Simulation summary

Formula & Case & Theory & Remark & Result \\
\hline
O-deficient, Mg-doped monoclinic HfO$_{2}$ (P21/c), 3.12% of cation sites holding Mg and 1.56% of O sites empty for charge neutrality & ε$_{xx}$ = ε$_{yy}$ = -3% referred to the polar phase's (111) plane, this phase's own lowest-energy orientation, one SQS realization, Hf$_{31}$MgO$_{63}$ & r2SCAN+rVV10 & the monoclinic phase is strongly distorted & effective coordination number around Mg 5.4; average bond length of Mg 2.073 Å; effective coordination number around Hf 6.4; average bond length of Hf 2.104 Å; effective coordination number around O 3.3; average bond length of O 2.107 Å \\
polar orthorhombic (Pca21) ZrO$_{2}$ with Mg on 3.12% of the cation sites and compensating vacancies on 1.56% of the O sites & (001) film, in-plane biaxial strain +1%, a single quasi-random Zr$_{31}$MgO$_{63}$ configuration & r2SCAN+rVV10 & - & effective coordination number around Mg 5.3; average bond length of Mg 2.101 Å; effective coordination number around Zr 6.6; average bond length of Zr 2.149 Å; effective coordination number around O 3.4; average bond length of O 2.147 Å \\
orthorhombic antipolar Hf$_{0.5}$Zr$_{0.5}$O$_{2}$ (space group No. 61, Pbca) containing magnesium on 3.12% of its cation sites and charge-balancing oxygen vacancies on 1.56% of its O sites & ε$_{xx}$ = ε$_{yy}$ = +2% referred to the polar phase's (111) plane, this phase's own lowest-energy orientation, one SQS realization, Zr$_{16}$Hf$_{15}$MgO$_{63}$ & r2SCAN+rVV10 & - & effective coordination number around Mg 5.8; average bond length of Mg 2.154 Å; effective coordination number around Hf 6.7; average bond length of Hf 2.142 Å; effective coordination number around Zr 6.7; average bond length of Zr 2.162 Å \\
Mg/W co-doped tetragonal ZrO$_{2}$ (P42/nmc) with 3.12% Mg and 3.12% W on the cation sites & 0 GPa, Zr$_{30}$MgWO$_{64}$ quasirandom supercell, single configuration & r2SCAN+rVV10 & - & effective coordination number around Mg 5.1; average bond length of Mg 2.100 Å; effective coordination number around Zr 6.5; average bond length of Zr 2.145 Å; effective coordination number around W 5.1; average bond length of W 1.879 Å \\
tetragonal (P42/nmc) Hf0.5Zr0.5O2 with Mg on 3.12% of the cation sites and compensating vacancies on 1.56% of the O sites & stress-free, one quasi-random Zr16Hf15MgO63 cell & r2SCAN+rVV10 & - & effective coordination number around Mg 4.8; average bond length of Mg 2.084 Å; effective coordination number around Hf 6.6; average bond length of Hf 2.135 Å; effective coordination number around Zr 6.7; average bond length of Zr 2.155 Å \\